Within DFT-r2SCAN, La3NOS2 [C2/m] (+2.25% shear strain between [100] and [010]) is found to have a strain-induced change in total energy of 1.515 meV atom⁻¹ and a shear stress σs of 0.946 GPa.